First-principles data

A Ru atom (in C8H10O2Ru; bonded to 6 C, and to O of the surface) of the adsorbed product of the step Ru(dmbd)(CO)3 → Ru(dmbd)(CO)2* + CO (dmbd = 2,3-dimethylbutadiene) on hydroxylated monoclinic HfO2(-111), with 2.3 terminal OH and 2.3 bridging OH per nm² (coverage 0.76 per nm²) was studied in r2SCAN+rVV10 (remark: the product may have lower forms), where its shortest bond length Ru-C equals 1.83 Å, its longest bond length Ru-C equals 2.25 Å, its bond length Ru-O (to the surface) equals 2.23 Å and its height above the adsorbate-free surface's top heavy atom equals 1.9 Å.